Simulation summary

Calculations on oxygen vacancy (V_O) in the vicinity of the SiO2/Si(111) interface (interface 1, depth 0.6 Å into a-SiO2, 2 silicon neighbors) with TASK (remark: one site in one model; shallow levels aren't counted) yield a thermodynamically stable charge state across the entire band gap of Si of 0.00 e.
With DFT (r2SCAN), we obtain for C replacing one Si atom near the interface of the Si4O5N2/Si(001) stack after H addition (d_int = 3.5 Å (in Si, from interface #1)) (remark: one site in one model; shallow levels aren't counted) a thermodynamically stable charge state across the entire band gap of Si of 0.00 e.
Calculations on Si dangling bond with three Si back-bonds in the presence of added NH2, near the Al2O3/Si(001) interface (0.9 Å into the silicon from its upper (001) interface with Al2O3 (interface 1)) with DFT (r2SCAN) (remark: one site in one model; shallow levels aren't counted; a lower structure may be missing; the passivant also bonds to other atoms; its depth differs with its charge) yield a thermodynamically stable charge state across the entire band gap of Si of 0.00 e.